Compound & Case & Method & Remark & Nuclear quadrupole coupling constant C_Q of ¹⁷O [MHz] \\
\hline
amorphous InGaZnO4 & O atom (bonded to 1 In, 2 Ga and 1 Zn at 1.90 to 2.20 Å), defect-free, quenched sample 4 & HSE06 on r2SCAN geometries & such values missed their lab check; a learned potential made the glass & -2.49 \\